When the band of the free N-H stretch of hydrogen-bonded NH2 bonded to Hf and Si (the higher in wavenumber of 2 such; one mode per cell) at the reacting site after the step N-HfCl(NH2)2* + NH3 → N-Hf(NH2)3* + HCl (earlier: HfCl4 binds at N-H and loses Cl as HCl, then NH3 replaces the grafted group's Cl with NH2, releasing HCl (twice)) on β-Si₃N₄(0001) functionalized with NH₂ at 6.0/nm² and NH at 6.0/nm² (A_cell = 1.5 nm²) is calculated with rev-vdW-DF2 (remark: such values missed their lab check in r2SCAN+rVV10; the product may have lower forms), the harmonic normal-mode frequency is 3442 cm⁻¹.
We ran PBEsol at r2SCAN's lattice on an Y substitutional on Hf neighboring a N substitutional on O in ordered Hf₀.₅Zr₀.₅O₂ (Pc) (polar orthorhombic phase, Hf and Zr in alternate (001) planes, charge +3, at a 3-fold site of O, C1 symmetry, local vibrational mode: the 2nd highest of 2, mainly a stretch of O-N) (remark: its lab check passed, but had no case like this) and found that its mode frequency (harmonic) is 982 cm⁻¹.